DFT results

With rev-vdW-DF2, we obtain for CH2CH2OH adsorbed on Ru(0001) precovered with 2,3-dimethylbutadiene at 1.3 molecules per nm² (1.59 nm² cell, dmbd: 2,3-dimethylbutadiene) a smallest bond length between C of the adsorbate and Ru of the surface of 2.17 Å, a smallest bond length between O of the adsorbate and Ru of the surface of 2.24 Å, a longest C–H bond in the adsorbed species of 1.11 Å, an adsorbate C–C bond length of 1.50 Å, a C–O bond length in the adsorbate of 1.46 Å and an O–H bond length in the adsorbate of 0.98 Å.
With rev-vdW-DF2, we obtain for CH3CH2CH2CH2(ads) on RuAl(110) with Al/Ru termination a smallest bond length between C of the adsorbate and Ru of the surface of 2.22 Å, a smallest bond length between C of the adsorbate and Al of the surface of 2.41 Å, a smallest bond length between H of the adsorbate and Ru of the surface of 1.79 Å, a longest C–H bond in the adsorbed species of 1.23 Å and a maximum C–C bond distance in the adsorbate of 1.53 Å.